Calculated properties

According to transition-state theory on rev-vdW-DF2//r²SCAN+rVV10, diethylzinc adsorbed on a full inhibitor layer of (dimethylamino)trimethylsilane (bound by SiMe3(NMe2) + H* → SiC3H9* + C2H7N; 2.8 per nm²) on amorphous SiO2 with 4.1 OH per nm² (1.45 nm² cell) (remark: not checked against measurements; one patch of a glass that a learned potential made; the slab has a lower form; with estimated vibrations) has a log10 of the rate constant of molecular desorption in s⁻¹ (150 °C) of 12.9.
At the rev-vdW-DF2 level, the reaction HCl* → Cl* + H* on Al-terminated θ-CuAl2(001) precovered with 9.6 Cl per nm² (1.46 nm² cell) (remark: not checked against measurements; the surface itself rearranges; an adsorbed state may be short-lived; the layer has a lower arrangement that the search missed; may include a further rebuilding of the surface) shows a reaction energy (each species adsorbed separately) of -0.98 eV.
At the r²SCAN-D4//ωB97X-D3(BJ) level, the gas-phase dissociation AlEtCl2 → AlEtCl + Cl (remark: not checked against measurements) shows a bond dissociation energy at 0 K of 5.02 eV.
According to r²SCAN+rVV10, SiH3(NEt2) adsorbed on fluorinated monoclinic HfO2(-111), with 18.3 F per nm² (molecular adsorption, coverage 0.76 nm⁻²) (remark: the surface is metastable, as it has a lower form; a bond of the surface opens) has a deformation energy of the surface of 0.32 eV, a deformation energy of the adsorbate of 0.11 eV, an interaction energy of the deformed adsorbate and surface of -1.29 eV and a nonlocal dispersion term of the adsorption energy of -0.42 eV.
According to DFT (r2SCAN), Cr on Te's site in alpha-TeO2 (P41212) has a unpaired electrons (charge +2) of 0.0, a unpaired electrons (charge +1) of 1, a unpaired electrons (charge 0) of 2, a unpaired electrons (charge -1) of 3, a unpaired electrons (charge -2) of 4 and a local moment on the Cr atom (charge +1, in its PAW sphere) of 0.93 μB.
At the transition-state theory on RPBE level, one Ru adatom on 0.25 ML S/Cu(111) (remark: not checked against measurements; functionals disagree on its spin; the added element's arrangement is assumed; the prefactor is assumed, and may be tenfold off) shows a rate per path of hopping in the easiest direction (25 °C) of 0.28 s⁻¹, a rate per path of hopping in the easiest direction (100 °C) of 170 s⁻¹, a rate per path of hopping in the easiest direction (250 °C) of 270000 s⁻¹ and a rate per path of hopping in the easiest direction (400 °C) of 1.7e+07 s⁻¹.
According to r²SCAN on HSE06 geometries, a nearest-neighbor Zn_{Si}–C_{Si} pair in silicon (Si) (charge -1, spin 1/2, about Cs symmetry, nucleus: Si with 4 Si at 2.35 to 2.36 Å, 3.88 Å from the atom with the most spin, mean of 2 alike) has a net spin on the atom (in its Voronoi cell) of 0.018 electrons.
At the transition-state theory on optB88-vdW//r²SCAN+rVV10 level, MoOF4 adsorbed on a full inhibitor layer of acetic acid (bound by AcOH → C2H3O2* + ½ H2; 7.4 per nm²), less one molecule per cell, on bare tungsten(110) (lateral cell area 1.48 nm², under 10 Pa of gas) (remark: not checked against measurements; the inhibitors move aside, over an unknown barrier; with estimated vibrations) shows a log10 of the equilibrium fractional coverage by the intact molecule, ignoring reactions (400 °C) of -5.5.
According to LAK on r²SCAN geometries, a Ga atom (bonded to 5 O at 1.86 to 2.15 Å) in Ga2O3 in the amorphous phase (pristine structure from quench run 4) (remark: such values missed their lab check; a learned potential made the glass) has a quadrupole coupling C_Q of ⁷¹Ga of -11.9 MHz.
According to ωB97M-V//ωB97X-D3(BJ), the gas-phase dissociative electron attachment e⁻ + Si(allyl)F3 → SiF3 + allyl⁻ (remark: not checked against measurements) has a thermochemical threshold energy at 0 K of 3.19 eV.
According to r²SCAN+rVV10 on rescaled rev-vdW-DF2 geometries, W_Ru in RuAl(100) (Al-terminated, site depth 1.3 Å) (remark: the same calculation in rev-vdW-DF2 missed its lab check on pure metals) has a substitution energy (W taken from solid W, Ru returned to solid Ru) of 2.39 eV and a segregation energy (from the like site 4.3 Å deep, negative if this site is favored) of 1.07 eV.
At the r²SCAN+rVV10 level, a surface Mo atom (bonded to 2 O, H and 10 Mo; 1.1 Å below the adsorbate-free surface's top heavy atom) beside reacted SiHMe3 (split into C3H9Si (on O) and H (on Mo)) on Mo(110)-(2×1) with 0.5 ML of O in threefold hollow sites (0.89 nm⁻² coverage) (remark: other products may be lower) shows a shortest bond length Mo-O of 2.04 Å, a longest bond length Mo-O of 2.06 Å, a bond length Mo-H of 2.06 Å, a shortest bond length Mo-Mo of 2.65 Å and a longest bond length Mo-Mo of 3.20 Å.
At the HSE06 (relaxed in HSE06) level, one added water molecule (whole or as two hydroxyls) in amorphous In-Zn oxide (In:Zn = 1:3) (at a site beside a void where it rests at charge 0 as two hydroxyls, with O bonded to Zn at 1.95 Å, Zn at 2.09 Å, Zn at 2.13 Å, and O bonded to Zn at 2.01 Å, In at 2.19 Å, Zn at 2.46 Å, Fermi level at the conduction band minimum, against water vapour) (remark: a learned potential made the glass; not checked against measurements, and a related check on crystals missed; without dispersion; one site in one model; includes a lasting rearrangement of the glass) shows a formation energy (charge 0) of -0.54 eV.
At the PBE0-D3(BJ) on r²SCAN+rVV10 geometries level, one HF molecule in Si40O40N18C10H14 model of amorphous SiOCN with 11 at.% hydrogen (remark: not checked against measurements; the glass is a bond-switching model; for the intact gas, which may also react with the glass; in some cells one of the path's saddles is unconfirmed, so the barrier may be too low, or the gas only turns or shifts at the saddle) shows a barrier to permeation (highest point of the easiest path through the glass, relative to the free gas, median over 5 cells) of -0.12 eV and a barrier to diffusion (highest point of the easiest path through the glass, relative to the lowest site, median over 5 cells) of 0.66 eV.
At the hybrid DFT (HSE06) level, interstitial Ni in FeSi-type RuSi (P213) (remark: an unsure finite-size correction; a lower state may be missing; a charge may not be stable; this method missed its lab check on levels) shows a zero phonon line (hole capture at charge -1) of 0.46 eV, a relaxation energy (hole capture at charge -1) of 0.07 eV, an emission peak if radiative (hole capture at charge -1) of 0.39 eV and an emission width at 300 K (hole capture at charge -1) of 0.14 eV.
At the HSE06 (relaxed in HSE06) level, N on O's site in amorphous Ga-Zn oxide (Ga:Zn = 1:1) (at an O site originally bonded to Ga at 1.80 Å, Ga at 1.83 Å, Zn at 1.95 Å) (remark: a learned potential made the glass; not checked against measurements, and a related check on crystals missed; one site in one model) shows a transition level below conduction band (+1/0) of 1.38 eV, a transition level below conduction band (0/-1) of 0.81 eV, a transition level above valence band (+1/-1) of 1.88 eV, a transition level above valence band (+1/0) of 1.59 eV and a transition level above valence band (0/-1) of 2.17 eV.